| crystal | case | theory | remark | Zr 3d5/2 core ionization energy (relative to the vacuum level of the surface with no adsorbate, calibrated using one experimental peak) [eV] |
|---|---|---|---|---|
| hydroxylated m-ZrO2(-111) at a bridging OH coverage of 4.5 nm⁻² | Zr atom (in C3H9NOZr; bonded to N and O, and to 3 O of the surface) of the adsorbed product of the step (O)2Zr(NEtMe)2* + H2O → (O)2Zr(NEtMe)(OH)* + HNEtMe (earlier: Zr(NEtMe)4 binds at O-H and loses NEtMe as HNEtMe, then the grafted group loses NEtMe as HNEtMe to another O-H), coverage 0.75 × 10¹⁴ cm⁻² | PBEsol ΔSCF on r2SCAN+rVV10 geometries | its lab check passed, but had no case like this; its calibration, in a metal, may not carry over; the product may have lower forms; less sure for a transition metal in a compound | 185.13 |